K<sub>2</sub>ZnSiO<sub>4</sub> (Pc) | r²SCAN | net spin moment: 0.00 Bohr magnetons per atom
monoclinic Cu<sub>2</sub>SiS<sub>3</sub> (Cc) | HSE06 | net spin moment: 0.00 Bohr magnetons per atom
YCo5 (P6/mmm) | r²SCAN | net spin moment: 1.33 Bohr magnetons per atom; vs observed: saturation moment per atom = 1.37 μB (CaCu5 type, 1.4 K)
Ba(XeF<sub>2</sub>)<sub>5</sub>(AsF<sub>6</sub>)<sub>2</sub> (Fmmm) | HSE06 | net spin moment: 0.00 Bohr magnetons per atom